DFT (PBEsol) gives aluminum-doped ZrO₂, monoclinic P21/c polymorph, 6.25% cation-site substitution, 1.56% of O sites vacant as compensation (in-plane lattice fixed to the polar phase's (001) plane at +2% biaxial strain, most stable orientation of this phase, one Zr₃₀Al₂O₆₃ special quasirandom structure) (remark: not checked against measurements) an orientationally averaged static dielectric constant, clamped cell of 19.8, an εr,⊥ (static, clamped), long axis and twofold axis in the film's plane of 22.4, an ε∞ (mean) of 5.15, a lowest eigenvalue of the clamped static dielectric tensor of 16.9, an ε2^S (static, ε1^S ≤ ε2^S ≤ ε3^S, principal values) of 20.1 and a highest principal component of the static clamped-strain permittivity of 22.5.
HSE06 hybrid DFT predicts that monoclinic (P21/c) ZrO2 with N on 1.56% of the anion sites and F on 1.56% of the anion sites (relaxed lattice, Zr₃₂O₆₂NF simulation cell) has an orientationally averaged static dielectric constant, clamped cell of 19.1, a lowest eigenvalue of the clamped static dielectric tensor of 16.3, an ε2^S (static, ε1^S ≤ ε2^S ≤ ε3^S, principal values) of 19.9 and a highest principal component of the static clamped-strain permittivity of 21.2.
DFT-LDA predicts that polar orthorhombic (Pca21) HfO2 with Gd on 6.25% of the cation sites and compensating vacancies on 1.56% of the O sites (stress-free, one quasi-random Hf30Gd2O63 cell) has an orientationally averaged static dielectric constant, clamped cell of 21.4, an εa at fixed strain (static, long axis) of 19.0, an ε22^S (static) of 23.1 and a clamped static relative permittivity along the polar axis c of 22.1.
r2SCAN meta-GGA gives tetragonal (P42/nmc) ZrO2 with Ga on 6.25% of the cation sites and compensating vacancies on 1.56% of the O sites (stress-free, one quasi-random Zr30Ga2O63 cell) (remark: the same calculation in r2SCAN+rVV10 missed its lab check) an orientationally averaged static dielectric constant, clamped cell of 46.9, a lowest eigenvalue of the clamped static dielectric tensor of 19.0, an ε2^S (static, ε1^S ≤ ε2^S ≤ ε3^S, principal values) of 54.5 and a highest principal component of the static clamped-strain permittivity of 67.1.
DFT (PBEsol) gives polar orthorhombic (Pca21) Hf0.5Zr0.5O2 with Ca on 3.12% of the cation sites and compensating vacancies on 1.56% of the O sites (stress-free, one quasi-random Zr16Hf15CaO63 cell) an orientationally averaged static dielectric constant, clamped cell of 24.3, an εa at fixed strain (static, long axis) of 21.2, an ε22^S (static) of 26.1 and a clamped static relative permittivity along the polar axis c of 25.6.
DFT (PBEsol) predicts that nickel-doped ZrO₂, monoclinic P21/c polymorph, 6.25% cation-site substitution, 3.12% of O sites vacant as compensation (σ = 0, single SQS configuration, Zr₃₀Ni₂O₆₂) has an orientationally averaged static dielectric constant, clamped cell of 19.9, a lowest eigenvalue of the clamped static dielectric tensor of 16.7, an ε2^S (static, ε1^S ≤ ε2^S ≤ ε3^S, principal values) of 20.8 and a highest principal component of the static clamped-strain permittivity of 22.1.
DFT-LDA gives t-ZrO₂:Lu (P42/nmc) with 6.25% Lu on the cation sublattice and 1.56% charge-compensating V_O on the O sublattice (in-plane lattice fixed to the polar phase's (111) plane at 0% biaxial strain, most stable orientation of this phase, one Zr₃₀Lu₂O₆₃ special quasirandom structure) (remark: the same calculation in r2SCAN+rVV10 missed its lab check) an orientationally averaged static dielectric constant, clamped cell of 36.6, a static κ normal to the film at fixed strain, fourfold axis about 55° off the film normal of 34.6, a lowest eigenvalue of the clamped static dielectric tensor of 22.2, an ε2^S (static, ε1^S ≤ ε2^S ≤ ε3^S, principal values) of 43.1 and a highest principal component of the static clamped-strain permittivity of 44.5.
HSE06 hybrid DFT predicts that Ti-alloyed polar Pca2₁ HfO₂ with Ti on 12.5% of cation sites (σ = 0, single SQS configuration, Hf₂₈Ti₄O₆₄) has an orientationally averaged static dielectric constant, clamped cell of 28.0, an εa at fixed strain (static, long axis) of 22.0, an ε22^S (static) of 30.6 and a clamped static relative permittivity along the polar axis c of 31.4.
r2SCAN meta-GGA gives Hf₀.₅Zr₀.₅O₂ (polar orthorhombic Pca2₁) doped with Mn on 3.12% of the cation sublattice and charge-balanced by vacancies on 1.56% of O sites (σ = 0, single SQS configuration, Zr₁₆Hf₁₅MnO₆₃) an orientationally averaged static dielectric constant, clamped cell of 23.6, an εa at fixed strain (static, long axis) of 20.4, an ε22^S (static) of 25.1 and a clamped static relative permittivity along the polar axis c of 25.2.
DFT-LDA gives polar orthorhombic (Pca21) HfO2 with La on 6.25% of the cation sites and Nb on 6.25% of the cation sites ((001) film at 0% biaxial strain, one quasi-random Hf28La2Nb2O64 cell) (remark: not checked against measurements) an orientationally averaged static dielectric constant, clamped cell of 23.4, a static relative permittivity εr along the film normal at constant strain of 23.4, an ε∞ (mean) of 5.29, an εa at fixed strain (static, long axis) of 20.8, an ε22^S (static) of 26.1 and a clamped static relative permittivity along the polar axis c of 23.4.
r2SCAN meta-GGA gives ZrO₂ (polar orthorhombic Pca2₁) doped with Tb on 6.25% of the cation sublattice and charge-balanced by vacancies on 1.56% of O sites (σ = 0, single SQS configuration, Zr₃₀Tb₂O₆₃) an orientationally averaged static dielectric constant, clamped cell of 26.9, an εa at fixed strain (static, long axis) of 21.7, an ε22^S (static) of 27.8 and a clamped static relative permittivity along the polar axis c of 31.2.
r2SCAN+rVV10 predicts that lanthanum-doped ZrO₂, monoclinic P21/c polymorph, 6.25% cation-site substitution, 1.56% of O sites vacant as compensation (in-plane lattice fixed to the polar phase's (001) plane at 0% biaxial strain, most stable orientation of this phase, one Zr₃₀La₂O₆₃ special quasirandom structure) (remark: not checked against measurements) has an orientationally averaged static dielectric constant, clamped cell of 20.6, an ε⊥ at constant strain (long axis ∥ film normal, twofold axis in the film plane) of 17.5, an ε∞ (mean) of 4.89, a lowest eigenvalue of the clamped static dielectric tensor of 17.2, an ε2^S (static, ε1^S ≤ ε2^S ≤ ε3^S, principal values) of 22.0 and a highest principal component of the static clamped-strain permittivity of 22.6.
r2SCAN meta-GGA gives HfO₂ in the monoclinic P21/c phase, Sc substituting on 6.25% of cation sites and F on 3.12% of anion sites (σ = 0, single SQS configuration, Hf₃₀Sc₂O₆₂F₂) an orientationally averaged static dielectric constant, clamped cell of 17.3, a lowest eigenvalue of the clamped static dielectric tensor of 14.5, an ε2^S (static, ε1^S ≤ ε2^S ≤ ε3^S, principal values) of 18.0 and a highest principal component of the static clamped-strain permittivity of 19.4.
r2SCAN+rVV10 with PBEsol's Born charges and ε∞ predicts that the 8-formula-unit perovskite BaTiO₃ cell containing 1 Ti in place of Ba and 1 vacant Ba site (0 K clamped monodomain response, lowest-energy atomic arrangement found, zero-stress geometry in Pm, axes apc ≤ bpc ≤ cpc) (remark: this method missed its lab check; a very soft mode makes the permittivity uncertain along one axis; the cell is polar, so this may be a frozen ferroelectric's response) has an average total (electronic + ionic) dielectric constant of 93.1, a static k-value in the a direction of 216, an εb(0) of 49.1 and a static permittivity parallel to the c axis of 14.5.
r2SCAN meta-GGA predicts that t-HfO₂:Al (P42/nmc) with 12.5% Al on the cation sublattice and 3.12% charge-compensating V_O on the O sublattice (in-plane lattice fixed to the polar phase's (001) plane at -2% biaxial strain, most stable orientation of this phase, one Hf₂₈Al₄O₆₂ special quasirandom structure) (remark: the same calculation in r2SCAN+rVV10 missed its lab check; the tetragonal cell is distorted, and is tetragonal only on average) has an orientationally averaged static dielectric constant, clamped cell of 24.3, a static εzz at fixed strain (z along both the film normal and the fourfold axis) of 18.0, a lowest eigenvalue of the clamped static dielectric tensor of 17.7, an ε2^S (static, ε1^S ≤ ε2^S ≤ ε3^S, principal values) of 22.9 and a highest principal component of the static clamped-strain permittivity of 32.4.
r2SCAN meta-GGA predicts that tetragonal P42/nmc Hf₀.₅Zr₀.₅O₂ with Ga substituting 6.25% of the cation sites and F substituting 3.12% of the anion sites (σ = 0, single SQS configuration, Hf₁₅Zr₁₅Ga₂O₆₂F₂) (remark: the same calculation in r2SCAN+rVV10 missed its lab check; the tetragonal cell is distorted, and is tetragonal only on average; the cell is held, and may deform if free) has an orientationally averaged static dielectric constant, clamped cell of 39.6, a lowest eigenvalue of the clamped static dielectric tensor of 18.7, an ε2^S (static, ε1^S ≤ ε2^S ≤ ε3^S, principal values) of 42.2 and a highest principal component of the static clamped-strain permittivity of 57.8.